Crystal & System & Functional & Remark & ¹⁷O QCC (C_Q) [MHz] \\
\hline
amorphous InGaZnO4 of low density (5.24 g/cm³) & O atom (bonded to 3 In; 2.70 Å from the defect) at an O vacancy holding one H (charge +1; as H on metal; the missing O was bonded to 2 In and 1 Ga; nearest metals In at 2.0 Å, Ga at 2.0 Å, In at 2.1 Å, Ga at 3.0 Å and In at 3.5 Å) & LAK on r²SCAN geometries & such values missed their lab check; a learned potential made the glass & 5.46 \\